Calculated properties

RuIn3 (P42/mnm), (100) surface, 14.0 Å film / PBEsol / surface energy γ 1.55 J/m2
Cs4BeP2 (R-3m), (11-20) surface, 12.0 Å film / r²SCAN / surface energy γ 0.26 J/m2
Mg5LaAg4(101) (P4/mmm), thickness t = 9.7 Å / HSE06 (remark: doubtful: it includes the strain energy of another functional's geometry) / surface energy γ 0.92 J/m2
calcium zirconium oxide(11-20) (R3c), thickness t = 8.4 Å / r²SCAN / surface energy γ 1.39 J/m2
Nb5Se4(101) (I4/m), thickness t = 9.7 Å / HSEsol (remark: doubtful: it includes the strain energy of another functional's geometry) / surface energy γ 1.58 J/m2
VCoPtPd(100) (I-4m2), thickness t = 3.7 Å / r²SCAN (remark: doubtful: it includes the strain energy of another functional's geometry) / surface energy γ 2.20 J/m2
TiIrCoAl(110) (P4mm), thickness t = 8.5 Å / HSE06 (remark: doubtful: it includes the strain energy of another functional's geometry) / surface energy γ 1.78 J/m2
MgTi4N5 (Immm), (001) surface, 14.9 Å film / SevenNet-l3i5 (machine-learned potential) / surface energy γ 2.50 J/m2